compound  symmetry  system  functional  remark  result
amorphous multicomponent oxide with In, Ga and Zn cations in a mole ratio of 4:1:1  -  O atom (neighbours In at 2.03 Å (which has 5 O), In at 2.09 Å (5 O), In at 2.19 Å (6 O); 2.68 Å from the defect) at an O vacancy (charge +2; the missing O was bonded to 3 In and 1 Ga; nearest metals Ga at 2.1 Å, In at 2.5 Å, In at 2.5 Å, In at 2.6 Å and Zn at 2.8 Å)  r2SCAN with a full core hole  such values missed their lab check; a learned potential made the glass  shift of the onset of the O K-edge absorption (relative to the same atom without the defect) -0.53 eV; shift of the centroid of the O K-edge absorption (relative to the same atom without the defect) -0.16 eV
Co at the (101̄3)[12̄10] symmetric tilt grain boundary in hcp Ru  -  dopant on Ru site, 4.5 dopant atoms/nm²  r2SCAN + Landauer transport  this method missed its lab check on pure metals' clean boundaries; the functionals differ widely on the added resistance; what a magnetic solute adds depends strongly on the functional; the functionals differ on the solute's moment; may not be converged  specific resistance added to the clean boundary's 0.078 fΩ m²; specific resistance 0.397 fΩ m²; mean electron reflection probability 41.1 %; Landauer conductance per area 1.036 ×10¹⁵ S/m²
two-atom system of uncharged Re and Pb in free space  -  lowest-energy state found, with respect to the isolated atoms  scalar-relativistic r2SCAN  not checked against measurements  interaction energy (0.45 Å apart) 8063.0 eV; interaction energy (0.5 Å apart) 5593.7 eV; interaction energy (0.6 Å apart) 2895.5 eV; interaction energy (0.7 Å apart) 1616.4 eV; interaction energy (0.8 Å apart) 943.1 eV; interaction energy (0.9 Å apart) 570.0 eV
α-cristobalite SiO₂ (101) with silanol number α_OH = 4.9 nm⁻² (single silanols)  -  F atom (in F4HW; bonded to W; accepting an H bond from O; one of 4 alike) of the adsorbed product of the step O-WF5* + Si2H6 → O-WHF4* + SiH2(SiH3)F (earlier: WF6 binds at O-H and loses F as HF), adsorbed at a surface density of 0.61 × 10¹⁴ per cm²  r2SCAN ΔSCF on r2SCAN+rVV10 geometries  its lab check passed, but had no case like this; the product may have lower forms; less sure, as electrons probably drifted into a level that the hole pulls down  core-level F 1s binding energy (from the vacuum level of the adsorbate-free surface, calibrated to one measured line) 690.98 eV
amorphous multicomponent oxide with In, Ga and Zn cations in a mole ratio of 2:3:1  -  O atom (neighbours Ga at 1.90 Å (which has 4 O), Ga at 1.93 Å (5 O), Ga at 1.94 Å (5 O), Ga at 2.31 Å (4 O); 2.61 Å from the defect) at interstitial H (charge -1; as H on metal; nearest metals Ga at 1.6 Å, Zn at 1.7 Å, Ga at 2.5 Å, Ga at 3.0 Å and In at 3.0 Å)  r2SCAN  such values missed their lab check; a learned potential made the glass; usually not the lowest form at this charge; includes a lasting rearrangement of the glass  quadrupole coupling C_Q of ¹⁷O 3.91 MHz; field-gradient asymmetry η 0.52
Pd₂Nb  Immm  grain-boundary-free, perfectly rough surfaces (p = 0), orientationally averaged  r2SCAN + a Boltzmann size-effect model  not checked against measurements; its bulk resistivity comes from a calculation that missed its lab check  thin-film resistivity at 295 K (5 nm thick) 24.0 μΩ cm; thin-film resistivity at 295 K (10 nm thick) 18.9 μΩ cm; thin-film resistivity at 295 K (20 nm thick) 16.2 μΩ cm; thin-film resistivity at 295 K (50 nm thick) 14.6 μΩ cm
4H-SiC  P63mc  Si on C's site next to a vacancy of C, 4H polytype, charge 0, C1 symmetry, local vibrational mode: the highest of 2, in a phonon gap  r2SCAN  its lab check passed, but had no case like this  isotope shift of the harmonic wavenumber (³⁰Si in place of ²⁸Si at the defect's Si) -9.2 cm-1
Gd-doped monoclinic ZrO₂ (P21/c) with Gd on 6.25% of cation sites and charge-compensating vacancies on 1.56% of O sites  -  ε_xx = ε_yy = +2% referred to the polar phase's (111) plane, this phase's own lowest-energy orientation, one SQS realization, Zr₃₀Gd₂O₆₃  r2SCAN+rVV10  -  mean Bader charge of Gd 2.20 e; mean Bader charge of Zr 2.67 e; mean Bader charge of O -1.34 e
gas-phase reaction Mo(C2Me2)(CO)5 → Mo(CO)5 + butyne  -  C2Me2: 2-butyne, butyne: 2-butyne  a collision-limit estimate on PBE0-D3(BJ)  not checked against measurements  log10 of an upper bound on the high-pressure rate constant in s⁻¹ (200 °C) 6.5; log10 of an upper bound on the high-pressure rate constant in s⁻¹ (300 °C) 8.5; log10 of an upper bound on the high-pressure rate constant in s⁻¹ (400 °C) 10.0
aqueous [Zn(C6H5O3)(H2O)4]⁺  -  octahedral, singlet, ligand bound by 1 carbonyl O and 1 phenolic O; ligand, in any protonation state: maltolate  ωB97M-V/SMD//B3LYP-D4 with no outer waters  -  HOMO energy -8.165 eV; LUMO energy (may be a diffuse state) 0.401 eV; continuum solvation energy -311.5 kJ/mol; dipole moment (about the center of mass) 9.86 D
D022 Ga₃Hf  -  (001) single crystal, transport along [100], fully diffuse surface scattering (p = 0)  r2SCAN + a Boltzmann size-effect model  not checked against measurements; its bulk resistivity comes from a calculation that missed its lab check  square-wire resistivity at 295 K (5 nm wide) 45.9 μΩ cm; square-wire resistivity at 295 K (10 nm wide) 28.1 μΩ cm; square-wire resistivity at 295 K (20 nm wide) 19.2 μΩ cm
V2N  P-31m  Co migration by the interstitial mechanism  r2SCAN  -  Bader charge of Co (at the transition state) -0.48 e; magnetic moment of Co (at the transition state) 0.0 μB; relaxation volume (at the transition state) 11.3 Å³; shortest Co-V distance (at the transition state) 1.97 Å; shortest Co-N distance (at the transition state) 2.25 Å
m-HfO₂  -  Hf vacancy, charge +1, spin 1/2, about C1 symmetry, nucleus: Hf with 7 O at 2.04 to 2.22 Å, 2.22 Å from the atom with the most spin  HSE06  a lower, rearranged state exists; the state is in doubt; the isotropic part lacks core polarization  principal ¹⁷⁷Hf hyperfine value (smallest in size) -10.5 MHz; principal ¹⁷⁷Hf hyperfine value (middle in size) -10.7 MHz; principal ¹⁷⁷Hf hyperfine value (largest in size) -12.7 MHz
bare (110)-oriented tungsten surface  -  O atom (in CO; bonded to C, and to W of the surface) of reacted tricarbonyl(1,3-cyclohexadiene)ruthenium (split into C8H8O2Ru (on W) and CO (on W)), adsorbed at a surface density of 0.88 × 10¹⁴ per cm²  RPBE ΔSCF on r2SCAN+rVV10 geometries  its lab check passed, but had no case like this; other products may be lower  core-level O 1s binding energy (from the Fermi level, calibrated to one measured line) 531.02 eV
single molybdenum adatom on Co(0001) whose surface layer is a quarter Sn  -  -  RPBE  the added element's arrangement is assumed  distance to the nearest Co atom (at the easiest hop's saddle) 2.12 Å; height above the clean surface's outermost atom (at the easiest hop's saddle) 0.91 Å; Bader charge (at the easiest hop's saddle) 0.29 e; magnitude of its Hirshfeld spin moment (at the easiest hop's saddle) 1.23 μB
homogeneous gas reaction WO₂Cl₂ + H₂ → WH(O)(OH)Cl₂ (addition route)  -  -  ωB97M-V//ωB97X-D3(BJ)  -  Eckart tunneling factor at the highest transition state (100 °C) 13; Eckart tunneling factor at the highest transition state (200 °C) 3.8; Eckart tunneling factor at the highest transition state (300 °C) 2.3; Eckart tunneling factor at the highest transition state (400 °C) 1.8
the reaction SiH3OCH(CH2N(CH3)2)(CH3)* → dmap* + SiH3* on Ni/Si-terminated NiSi(010) (axes b < a < c)  -  dmap: 1-dimethylamino-2-propoxide  RPBE//rev-vdW-DF2  the saddle has no imaginary mode on a rigid slab; the barrier may be too low, as DFT didn't follow the whole path; it probably has a faster way to split; the reactant is unbound in this method, so this means little  activation barrier from the adsorbed reactant 0.01 eV
bare Si(100) in the p(2×2) buckled-dimer reconstruction  -  B atom (in C2H6B; bonded to 2 C, and to Si of the surface) of reacted BMe3 (split into C2H6B (on Si) and CH3 (on Si)), adsorbed at a surface density of 0.85 × 10¹⁴ per cm²  PBEsol ΔSCF on r2SCAN+rVV10 geometries  not checked against measurements; other products may be lower; less sure, as electrons probably drifted into a level that the hole pulls down  core-level B 1s binding-energy shift (relative to B bonded to 3 C in gaseous BMe3) -1.66 eV
amorphous Si₃₀B₈O₇₂ (borosilicate glass, 4 B : 15 Si)  -  reaction Si-O + HF → Si-F + H-O of one molecule with one Si-O bond, one site selected for a low-lying product, d(Si–O) = 1.63 Å, ∠Si–O–B = 137°, attacked Si with 4 O neighbors, leaving O with 1 B and 1 Si  r2SCAN on r2SCAN+rVV10 geometries  not checked against measurements; the glass is a bond-switching model  energy of the molecule beside the bond before it reacts (relative to the free gas and the empty glass) -0.15 eV
two-atom system of uncharged Zn and Cd in free space  -  lowest-lying state found, taken as positive with the positive pole at Cd  scalar-relativistic r2SCAN  -  dipole moment (2.4 Å apart) -0.04 D; dipole moment (2.6 Å apart) -0.03 D; dipole moment (2.8 Å apart) -0.02 D; dipole moment (3 Å apart) -0.02 D
N substituting for S in freestanding pentagonal-structured monolayer PdS₂  -  -  rev-vdW-DF2  -  most stable charge with Fermi level in mid gap 0.00 e
reaction Mo(CH2CHCH2)Cp(CO)2* → Mo(CH2CHCH2)Cp(CO)* + CO* on Mo(110) precovered with 1.7 CH2CHCH2 per nm²  -  slab cell with a surface area of 1.75 nm²  r2SCAN+rVV10//rev-vdW-DF2  the same calculation in rev-vdW-DF2 missed its lab check on clean surfaces' barriers; an adsorbed state may be short-lived  activation barrier from the adsorbed reactant 0.06 eV
Ir(CH₂CHCH₂)(CO)₃ adsorbed on the Ir(211) surface precovered with 5.5 × 10^14 H atoms/cm²  -  slab cell with a surface area of 1.82 nm²  RPBE//rev-vdW-DF2  the same calculation in rev-vdW-DF2 missed its lab check on clean surfaces; an adsorbed state may be short-lived; only a state on top of the layer, and a chemisorbed one may have been missed; it may split as it lands  adsorption energy (negative if bound) 0.31 eV
rutile TiO₂  P4₂/mnm  Cu dopant on a Ti site, charge 0, spin 3/2, about C1 symmetry, nucleus: O with 3 Ti at 1.93 to 2.03 Å, 4.58 Å from the atom with the most spin, mean of 2 alike  HSE06  a lower, rearranged state exists  isotropic ¹⁷O hyperfine coupling a -1.32 MHz; axial ¹⁷O hyperfine coupling b (A∥ = a + 2b) -1.38 MHz; quadrupole coupling eQVzz/h of ¹⁷O 1.70 MHz; field-gradient asymmetry η 0.73; net spin on the atom (in its Voronoi cell) 0.021 electrons; net s spin on the atom (in its PAW sphere) 0.001 electrons
amorphous InGaZnO4 of low density (5.53 g/cm³)  -  O atom (bonded to 1 In, 1 Ga and 1 Zn; 3.62 Å from the defect) at interstitial H (charge -1; as a hydroxyl; nearest metals In at 2.5 Å, Ga at 2.6 Å, In at 2.8 Å, In at 2.8 Å and Zn at 2.9 Å)  r2SCAN  not checked against measurements; a learned potential made the glass; it may ionize in a larger cell; metals trap two of the electrons, and in HSE06 such forms are almost never as stable as charge +1; without the cell's charged background, about 0.2 eV higher per unit of positive charge; with the core hole its sign may differ  initial-state O 1s binding-energy shift (relative to its element's mean in the defect-free film) -0.06 eV; initial-state O 1s binding-energy shift (relative to the same atom without the defect) 0.06 eV
gas-phase dissociation SiMeF3 → SiMeF2 + F  -  -  B2GP-PLYP-D3(BJ)//ωB97X-D3(BJ)  not checked against measurements  bond dissociation energy at 0 K 6.99 eV
gas-phase ion-pair formation e⁻ + SnMe3Br → SnMe2Br⁺ + CH3⁻ + e⁻  -  -  CCSD(T)//ωB97X-D3(BJ)  not checked against measurements  thermochemical threshold energy at 0 K 9.83 eV
O interstitial in an amorphous In-Zn mixed oxide (In:Zn = 1:1 by moles of metal)  -  at a site where it rests at charge 0 as a peroxide ion, with O bonded to Zn at 1.98 Å, Zn at 2.10 Å, In at 2.62 Å, and O bonded to Zn at 2.03 Å, In at 2.11 Å  HSE06  a learned potential made the glass; not checked against measurements, and a related check on crystals missed; a single hole may be bound too weakly; one site in one model  effective correlation energy U -1.11 eV
amorphous In-Ga-O with In:Ga = 3:1  -  O atom (bonded to 1 In and 2 Ga; 2.42 Å from the defect) at an O vacancy holding two H (charge 0; as two H on metals; the missing O was bonded to 1 In and 2 Ga; nearest metals Ga at 1.8 Å, In at 2.2 Å, Ga at 2.5 Å, Ga at 2.9 Å and Ga at 3.5 Å)  LAK on r2SCAN geometries  such values missed their lab check; a learned potential made the glass  quadrupole coupling C_Q of ¹⁷O 5.97 MHz
clean α-Al₂O₃(0001) with an adsorbed S atom  -  adsorbate surface density 0.73 × 10¹⁸ m⁻²  r2SCAN+rVV10  -  shortest bond from adsorbate S to surface Al 2.20 Å; shortest bond from adsorbate S to surface O 1.81 Å
rock-salt MgO  -  Ag dopant on a Mg site, -1 charge state, excluding phonon scattering by free carriers  HSE06 (partly with r2SCAN force constants) + T-matrix and Boltzmann transport  the same calculation in r2SCAN missed its lab check on dopants that give free carriers; the defect's scattering is probably a little low  lattice thermal conductivity at 300 K (1e17 defects/cm³) 54.8 W/(m K); lattice thermal conductivity at 300 K (1e18 defects/cm³) 54.5 W/(m K); lattice thermal conductivity at 300 K (1e19 defects/cm³) 52.1 W/(m K); lattice thermal conductivity at 300 K (1e20 defects/cm³) 40.5 W/(m K); lattice thermal conductivity at 300 K (1e21 defects/cm³) 17.8 W/(m K)
cleavage of the Si-O bond in SiH₂(SiH₃)-OH (Si cluster model) by aqueous HF  -  3 additional explicit H₂O, etchant at 1 mol L⁻¹, associative reaction path  ωB97M-V/SMD//B3LYP-D4  this method missed its lab check; the change with temperature is unreliable  Gibbs energy barrier at 80 °C (largest rise from the reactants or any minimum reached first) 67.2 kJ/mol; log10 of the Eyring rate per bond in s⁻¹ (80 °C, 1 mol/L of etchant) 2.9